Task: estimate the r2SCAN-D4//ωB97X-D3(BJ) result for the gas-phase dissociative ionization e⁻ + GeHBr3 → GeBr3 + H⁺ + 2 e⁻ (remark: not checked against measurements).
Answer: thermochemical threshold at 0 K 16.59 eV